RbHoSe2(10-14)/CuBSe2(101) stack by r2SCAN+rVV10 => work per unit area to separate the interface into two free surfaces 0.724 J/m2, shortest nearest-neighbor distance across the interface 2.34 angstrom, interfacial dipole shift -1.30 eV
a-HfO2–AuBe interface by r2SCAN (remark: a learned potential made the glass) => work function of the metal surface exposed by separating the interface 4.17 eV, unrelaxed work of adhesion 2.81 J/m2